Simulation summary

Crystal	Symmetry	System	Theory	Result
G-phase MnAl12	-	Si substitutional on Mn, 1/4 substitution	PET-OMat-S (machine-learned potential)	substitution energy E_sub 2.79 eV
ScPd4Au(100) surface	Cmmm	8.0-Å-thick slab	r2SCAN	surface formation energy 1.67 J m⁻²